DFT results

LAK on r²SCAN geometries run on amorphous InGaZnO4 generated with a cooling rate of 270 K/ps, In atom (with a share of the trapped electrons; neighbours O at 2.07, 2.17 and 2.43 Å; nearest metal Zn at 2.87 Å; 2.94 Å from the defect) at an O vacancy holding one H (charge -1; as H on metal; the missing O was bonded to 1 In, 1 Ga and 2 Zn; nearest metals Ga at 1.9 Å, Zn at 2.4 Å, Zn at 2.5 Å, In at 2.9 Å and Ga at 3.4 Å) (remark: such values missed their lab check, which had only other elements; a learned potential made the glass; it may ionize in a larger cell; metals trap two of the electrons, and in HSE06 such forms are almost never as stable as charge +1) finished: quadrupole coupling C_Q of ¹¹⁵In = -446 MHz, field-gradient asymmetry η = 0.81